DFT results

Compound; Space group; Theory; Heat of formation [eV atom⁻¹]
In₃Sc₃Zr₂; P6₃/mcm; DFT-r2SCAN; -0.39
Fe₃IrNb₂; P6₃/mmc; DFT-r2SCAN; -0.21
Al₂Fe₈Si; C2/m; DFT-r2SCAN; -0.17
BaCaV2O7; Pnma; r²SCAN+U; -2.94